DFT results

According to PBE0-D3(BJ), gaseous Mo(acac)3 (acac: acetylacetonate) has a dipole moment (magnitude) of 0.03 D, an orbital energy of the HOMO, ε_HOMO of -4.91 eV, a calculated energy gap between the HOMO and LUMO of 3.22 eV, a zero-point energy, E_ZPE of 890.7 kJ mol⁻¹ and a standard-state entropy at 298 K of 716 J/(mol K).